Task: estimate the PBE0-D3(BJ)//ωB97X-D3(BJ) result for gaseous NMe2 (name: dimethylaminyl radical) (remark: not checked against measurements).
Answer: adiabatic ionization energy (the cation is rearranged) 5.89 eV

Q: What does CCSD(T)//ωB97X-D3(BJ) give for gaseous Ir(NMe2)2 (name: bis(dimethylamido)iridium) (remark: not checked against measurements; a ground state's spin is unsure)?
A: The adiabatic ionization energy is 7.22 eV.

Q: What does B2GP-PLYP-D3(BJ)//ωB97X-D3(BJ) give for gaseous Cu(MeCp)2 (name: bis(methylcyclopentadienyl)copper) (remark: not checked against measurements; a ground state's spin is unsure)?
A: The adiabatic ionization energy is 5.84 eV.

Q: What does ωB97M-V//ωB97X-D3(BJ) give for gaseous MnCp(CO) (name: carbonyl(cyclopentadienyl)manganese) (remark: not checked against measurements)?
A: The adiabatic ionization energy is 6.10 eV.

Task: estimate the PBE0-D3(BJ)//ωB97X-D3(BJ) result for gaseous Cr(CO)5(N2) (name: pentacarbonyl(dinitrogen)chromium) (remark: not checked against measurements).
Answer: adiabatic ionization energy 8.00 eV, adiabatic electron affinity (the anion is in loosely held pieces) 1.33 eV and anion vertical detachment energy (the anion is in loosely held pieces) 2.52 eV

Q: What does r2SCAN-D4//ωB97X-D3(BJ) give for gaseous Cu(acac)(C2Me2) (name: (acetylacetonato)(2-butyne)copper) (remark: not checked against measurements; the double hybrid and the other functionals disagree)?
A: The adiabatic ionization energy is 7.03 eV.

Task: estimate the ωB97M-V//ωB97X-D3(BJ) result for gaseous BPhCl (name: chloro(phenyl)boron) (remark: not checked against measurements).
Answer: adiabatic ionization energy 6.20 eV

Q: What does ωB97M-V//ωB97X-D3(BJ) give for gaseous Sn(MeCp) (name: (methylcyclopentadienyl)tin) (remark: not checked against measurements)?
A: The adiabatic ionization energy is 4.98 eV.